Compound; Space group; Theory; Result
orthorhombic sodium technetium bromide (Na₃TcBr₈); C222, #21; r2SCAN+rVV10; "shortest Tc–Br distance 2.51 Å; shortest Na–Br distance 2.81 Å"
tetragonal gadolinium nickel phosphide (GdNi₂P₂); I4/mmm, #139; r²SCAN; "per-atom electron population of the occupied Gd(5d) states 2.4; per-atom electron population of the occupied Gd(4f) states 7.1; E_F-referenced center of mass of the occupied Gd 4f partial DOS -5.22 eV; per-atom electron population of the occupied Ni(3d) states 8.9; E_F-referenced center of mass of the occupied Ni 3d partial DOS -2.46 eV; per-atom electron population of the occupied P(3p) states 3.7"
tetragonal intermetallic FeCo₅Al₄; P4/mmm, #123; r²SCAN; "ε_1 at 633 nm 3.6; dielectric loss factor ε″ at 633 nm wavelength 20"
WMo6Cr; P4/mmm; r²SCAN; electronic density of states N(E_F) with SO coupling 0.49 per eV per atom
ScIrSn; P63/mmc; r²SCAN; "intensity reflection coefficient at 450 nm 48 %; intensity reflection coefficient at 550 nm 49 %; intensity reflection coefficient at 633 nm 48 %; intensity reflection coefficient at 650 nm 48 %"
monoclinic C₃H₁₆N₆O₂S₃; C2/c, #15; r2SCAN+rVV10; energy separation ΔE to the next valence band 0.00 eV
Mg16FeAl12; R3m; r²SCAN; "spontaneous magnetization 0.053 T; spin polarization at the Fermi level -7 %"
monoclinic C₂HAg₂ClN₂S₂; P2₁/c, #14; r2SCAN+rVV10; "C11 26.3 GPa; C12 21.5 GPa; C13 16.7 GPa; C22 34.4 GPa; C23 25.5 GPa; C33 88.2 GPa"
Ba2Ag3ZnSb4; P-4m2; r2SCAN+rVV10; resistivity–mean free path product along the worst axis 583 ×10⁻¹⁶ Ω m²
orthorhombic intermetallic LaPtAgAl₅; Imm2, #44; r²SCAN; "ε_1 at 633 nm 3.0; dielectric loss factor ε″ at 633 nm wavelength 29"
cubic silver platinum selenide (AgPt₂Se₄); Fd3̄m, #227; r²SCAN; "L* (CIELAB colour) 70; a* coordinate in CIELAB color space 1; b* value -5; CIELAB chroma C* 5"
Cs3K3PbI8; R-3m; r2SCAN+rVV10; "⟨q_Bader⟩(Cs) 0.82 e; ⟨q_Bader⟩(K) 0.83 e; ⟨q_Bader⟩(Pb) 1.03 e; ⟨q_Bader⟩(I) -0.75 e"